Calculated properties

With r2SCAN+D3(BJ), we obtain for SnH (No. 166) a theoretical density of 5.073 g/cm3, a mean nearest-neighbour distance of 1.729 Å, an a of 4.726 Å, a cell length c of 12.15 Å and an average Sn-site bond length (first coordination sphere) of 1.729 Å.
Calculations on Li2MgGeSe2S2 (C2) with r2SCAN yield a theoretical density of 3.058 g/cm3, a mean nearest-neighbour distance of 2.352 Å, an a of 8.170 Å, a unit-cell parameter b of 10.80 Å, a cell length c of 5.744 Å and a conventional-cell β of 134.5 °.
With r2SCAN, we obtain for Bi<sub>2</sub>CdK<sub>2</sub>Rb<sub>2</sub> (No. 166) a theoretical density of 3.743 g/cm3, a mean nearest-neighbour distance of 3.285 Å, an a of 6.308 Å, a cell length c of 30.11 Å and an average Bi-site bond length (first coordination sphere) of 2.743 Å.
Calculations on TaCuO<sub>3</sub> (No. 167) with HSE06 yield a theoretical density of 8.794 g/cm3, a mean nearest-neighbour distance of 2.001 Å, an a of 5.225 Å, a cell length c of 14.02 Å and an average nearest-neighbor distance at the 3-coordinate Cu site of 2.046 Å.
Calculations on Au2HgCl3I (P1) with r2SCAN yield a theoretical density of 6.397 g/cm3, a mean nearest-neighbour distance of 2.354 Å, an a of 5.842 Å, a unit-cell parameter b of 6.604 Å, a cell length c of 6.924 Å and an average nearest-neighbor distance at the 4-coordinate Au site of 2.682 Å.
With r2SCAN, we obtain for Cu<sub>7</sub>Si (No. 225) (uniaxial [110] strain of +1%) a theoretical density of 8.499 g/cm3, a mean nearest-neighbour distance of 2.532 Å, a min. Si–1NN distance of 2.532 Å, a longest Si–neighbour distance in the first coordination sphere of 2.560 Å and an avg. transverse strain ε<sub>T</sub> of -0.328 %.
Calculations on Ti<sub>2</sub>HfHg<sub>3</sub>N<sub>6</sub> (No. 12) with HSE06 yield a theoretical density of 9.762 g/cm3, an a of 5.552 Å, a unit-cell parameter b of 9.617 Å, a cell length c of 6.389 Å, a conventional-cell β of 106.8 ° and an average nearest-neighbor distance at the 6-coordinate Hg site of 2.800 Å.
Calculations on ordered GaAs<sub>0.6</sub>Sb<sub>0.4</sub> (No. 119) with r2SCAN yield a theoretical density of 5.405 g/cm3, a mean nearest-neighbour distance of 2.524 Å, an a of 4.148 Å, a cell length c of 29.18 Å and an average nearest-neighbor distance at the 4-coordinate Ga site of 2.537 Å.